With PET-MAD-S 1.6+D3(BJ) (machine-learned potential), we obtain for monoclinic MoSSe (space group Cm, #8) a volume per atom of 19.3 Å³ per atom.